Simulation summary

According to LAK, NiCoSi4 in #166 (under 1.5 GPa pressure) has a DOS within ~0.2 eV of EF of 0.165 states/eV per atom. At the LDA (VWN) level, TaMoSe3Te in #156 (uniaxial strain ε = -1.5% along [1-100]) shows a DOS within ~0.2 eV of EF of 0.632 states/eV per atom. According to r2SCAN+D3(BJ)-ATM, Nb4VN5 in #139 has a DOS within ~0.2 eV of EF of 0.523 states/eV per atom, a spin polarization near EF of 25.88 % and a largest single-site spin moment (m_max) of 1.420 Bohr magnetons. At the GGA-PBEsol level, ZrNbWC3 in #156 shows a DOS within ~0.2 eV of EF of 0.350 states/eV per atom. At the DFT-LDA level, rock-salt SiC in Fm-3m shows a DOS within ~0.2 eV of EF of 0.128 states/eV per atom and an energy relative to the P3m1 phase of 719.6 meV/atom. At the LDA (VWN) level, AgCu2Sn in #166 (under 1.5 GPa pressure) shows a DOS within ~0.2 eV of EF of 0.233 states/eV per atom. At the GGA-PBE level, Ta3Al5 in #47 (+1.8% shear deformation between [010] and [100]) shows a DOS within ~0.2 eV of EF of 0.503 states/eV per atom, a ΔE vs. the undeformed cell of 1.892 meV/atom and a shear stress τ of 2.029 GPa. According to GGA-PBEsol, Ta2WRu in #123 (ε = +3% along [110], all other strain components zero) has a DOS within ~0.2 eV of EF of 0.469 states/eV per atom, a ΔE vs. the undeformed cell of 17.62 meV/atom and a stress along the uniaxial loading direction (positive for tension) of 11.40 GPa. According to r2SCAN meta-GGA, ThRh2 in P63/mmc (at 6 GPa) has a DOS within ~0.2 eV of EF of 0.241 states/eV per atom. At the rVV10 level, CrNbS4 in #187 (remark: doubtful) shows a DOS within ~0.2 eV of EF of 0.497 states/eV per atom. According to PBEsol+SOC, Ga2AlPSb2 in P3m1 has a DOS within ~0.2 eV of EF of 0.040 states/eV per atom. According to GGA-PBEsol, AuCu2Sn in Amm2 has a DOS within ~0.2 eV of EF of 0.291 states/eV per atom. According to GGA-PBE, HfTi3Si4 in #6 (-0.75% (001) biaxial strain) has a DOS within ~0.2 eV of EF of 0.305 states/eV per atom, a ΔE vs. the undeformed cell of 1.661 meV/atom and an average in-plane normal stress (+ tensile, − compressive) of -2.102 GPa. At the r2SCAN meta-GGA level, CrMoN2 in #164 (uniaxial strain ε = +0.75% along [1-100]) shows a DOS within ~0.2 eV of EF of 0.631 states/eV per atom and a mean magnitude of the group velocity on the Fermi surface of 4.614 10⁵ m/s. At the optB88-vdW level, ScV2N2Br in #187 (uniaxial strain ε = +4.5% along [1-100]) shows a DOS within ~0.2 eV of EF of 0.867 states/eV per atom, a ΔE vs. the undeformed cell of 18.10 meV/atom and a stress along the uniaxial loading direction (positive for tension) of 9.347 GPa. According to r2SCAN meta-GGA, Co3Ge2 in #187 has a DOS within ~0.2 eV of EF of 0.876 states/eV per atom, a spin polarization near EF of -55.77 % and a largest single-site spin moment (m_max) of 1.344 Bohr magnetons.